Computed values

Calculations on a GaSe multilayer of 4 layers with stacking sequence AbbA, CaaC, AccA, CaaC (registry given bottom first, anions in caps) with HSE06 on r2SCAN+rVV10 geometries (remark: not checked against measurements) yield a CBM weight on layer 1 from the bottom of 18 %, a CBM weight on layer 2 from the bottom of 31 %, a CBM weight on layer 3 from the bottom of 32 % and a CBM weight on layer 4 from the bottom of 20 %.